Calculated properties

formula, case, experimental value, functional, lattice constant a [Å], lattice constant c [Å], density [g/cm³], mean distance to the nearest neighbour [Å], shortest distance from Sn to its first shell of neighbours [Å], longest distance from Sn to its first shell of neighbours [Å]
D019 Fe3Sn, +0.5% uniaxial strain along [1-100], "unstrained Fe3Sn (Ni3Sn type (D0_19), P63/mmc): a = 5.458, c = 4.361 Å (X-ray diffraction)", r2SCAN, 5.500, 4.348, 8.374, 2.543, 2.741, 2.784